DFT results

Calculations on Sc3Te2Se (P-3m1) (-4.5% uniaxial strain along [0001]) with vdW-DF3-opt2 yield a theoretical band gap of 0.00 eV.
Calculations on KLi4CuO2Se (P4/mmm) with DFT (PBEsol) yield a volume per atom of 16.4 Å3/atom.
Calculations on Hf3RhCu2 (P4/mmm) with SevenNet-l3i5 (machine-learned potential) yield a frequency of the lowest Γ-point optical mode (negative values denote imaginary frequencies) of 52.89 cm⁻¹.
Calculations on ZrTaHf2 (Fm-3m) with DFT (PBEsol) yield an electronic DOS in a window of about ±0.2 eV centered on the Fermi energy of 1.743 states/eV per atom, an average band velocity magnitude at EF of 3.796 10⁵ m/s, a direction-averaged Drude plasma frequency of 6.643 eV and a bulk resistivity × MFP, directional mean of 5.091 10⁻¹⁶ Ω m².
With rVV10, we obtain for Sb2S2Se (R-3m) a volume per atom of 26.2 Å3/atom.
With DFT (PBEsol), we obtain for TiPt2Ni (P4/mmm) (lattice parameters set to ZrPt2Ni values) (remark: without LO-TO splitting) a highest optical phonon frequency at Γ of 171 cm⁻¹.
Calculations on L12 MnNi3 (+1% [110] uniaxial strain) with DFT (r2SCAN) yield an electronic DOS in a window of about ±0.2 eV centered on the Fermi energy of 0.484 states/eV per atom, an average band velocity magnitude at EF of 4.659 10⁵ m/s, a spin polarization around the Fermi energy of -26.02 %, a largest on-site spin moment of 3.628 μB, an energy relative to the unstrained structure of 0.944 meV/atom and a uniaxial stress σ (positive in tension) of 2.604 GPa. Experimentally, unstrained MnNi3 (Pm-3m) has an ordered moment of 3.18 μB (powder, for Mn, ordered, W = 0.905, neutron diffraction).
Calculations on InGa2TeSe2 (P3m1) (+3.6% biaxial strain in the (0001) plane, other dimensions held) with HSE06+D3(BJ) yield a theoretical band gap of 0.39 eV.